Calculated properties

When SnCuPtZr (F-43m, no. 216) is calculated with rMS-RPBEl, the electronic DOS in a window of about ±0.2 eV centered on the Fermi energy is 0.386 states/eV per atom and the mean Fermi speed is 5.898 10⁵ m/s.